With HSE06, we obtain for V_Al near the Al2O3/Al0.25Ga0.75N(0001) interface (0.8 Å deep in Al0.25Ga0.75N from interface 1, the Ga-polar (0001) face of Al0.25Ga0.75N in contact with Al2O3, coordinated by 3 N and 1 O) (remark: one site in one model; a metastable level; a broken-symmetry spin state; this method missed its lab check) a thermodynamic charge transition level ε(0/-1) referenced to the Al0.25Ga0.75N valence band maximum of 1.14 eV, a (0/-1) charge transition level below the CBM of Al0.25Ga0.75N of 2.57 eV, a trap energy E_T − E_V for the 0/-1 transition, with respect to the a-Al2O3 valence band of 1.37 eV and a (0/-1) charge transition level below the CBM of amorphous Al2O3 of 4.07 eV.